formula	space group	system	method	remark	result
Bi3SbTe6	-	sheet, +0.8% in-plane biaxial strain	DFT (PBEsol)	-	energy relative to the unstrained structure 0.902 meV atom⁻¹; mean in-plane stress (σxx + σyy)/2 (negative in compression) 0.566 N/m
Ru2Pt2GeSi3	Pm	under biaxial strain of +3% in the (001) plane, other dimensions fixed	DFT (PBE)	-	energy relative to the unstrained structure 31.26 meV atom⁻¹; average of the two in-plane principal stresses (tension taken as positive) 10.57 GPa
CeSi	Pnma	-1% [010] uniaxial strain	CHGNet 0.3.0 (machine-learned potential)	-	energy relative to the unstrained structure 0.391 meV atom⁻¹; uniaxial stress (+ tensile, − compressive) -0.540 GPa
MoWS2Se2	P-6m2	+0.5% [1-100] uniaxial strain	GFN1-xTB (tight binding)	doubtful: it relaxed to a cell whose proportions differ from the given one's by over 8%	energy relative to the unstrained structure 0.219 meV atom⁻¹; uniaxial stress (+ tensile, − compressive) 0.778 GPa
ordered Ga0.5Al0.5N	P3m1	under biaxial strain of +1.5% in the (10-10) plane, other dimensions fixed	DFT (PBEsol)	-	energy relative to the unstrained structure 6.814 meV atom⁻¹; average of the two in-plane principal stresses (tension taken as positive) 6.602 GPa
GeSi2	C2/m	-3% [100] uniaxial strain	GFN1-xTB (tight binding)	-	energy relative to the unstrained structure 6.726 meV atom⁻¹; uniaxial stress (+ tensile, − compressive) -3.120 GPa
Sn2GeSiO8	I-4	+1.6% biaxial strain in the (110) plane	MACE-MPA-0+D3(BJ) (machine-learned potential)	-	energy relative to the unstrained structure 4.034 meV atom⁻¹; average of the two in-plane principal stresses (tension taken as positive) 3.734 GPa
PtS2	P-3m1	+2% uniaxial strain along [1-100]	optB88-vdW	-	energy relative to the unstrained structure 3.692 meV atom⁻¹; uniaxial stress (+ tensile, − compressive) 3.203 GPa